First-principles data

Q: What does HSE06 ΔSCF on r2SCAN+rVV10 geometries give for a C atom (in a molecule with no bond to the surface; bonded to H and 2 C; one of 5 alike) of intact adsorbed aniline on SiO<sub>2</sub> (amorphous, 4.1 surface OH per nm²) (adsorbed at a surface density of 0.69 × 10¹⁴ per cm²) (remark: not checked against measurements; one small patch, and a learned potential made the glass; the surface is metastable, as it has a lower form)?
A: The core-level C 1s binding-energy shift (relative to C bonded to H and 2 C in gaseous aniline, 1.39 and 1.39 Å from its heavy neighbours) is -0.11 eV.

Q: What does HSE06 on r2SCAN geometries give for an O atom (bonded to 2 In, 1 Ga and 1 Zn at 1.87 to 2.29 Å) in amorphous InGaZnO4 (cooled at 3 K/ps) (defect-free, quenched sample 8) (remark: such values missed their lab check; a learned potential made the glass)?
A: The ¹⁷O NMR quadrupolar coupling parameter C_Q is -2.26 MHz.